Simulation summary

bare Ru(0001), reaction [C4H4S]* + Ru(tmm)(CO)3 → [C4H4S]Ru(tmm)(CO)2* + CO (Ru(tmm)(CO)3 = tricarbonyl(trimethylenemethane)ruthenium) at a full inhibitor layer of thiophene (bound by thiophene → C4H4S*; 2.5 per nm²), less one molecule per cell,, 1.57 nm² cell by r2SCAN+rVV10 -> Bader charge of the reacting S atom at the transition state -0.18 e, Bader charge of the reacting Ru atom at the transition state 0.73 e, Bader charge of the reacting C atom at the transition state 0.73 e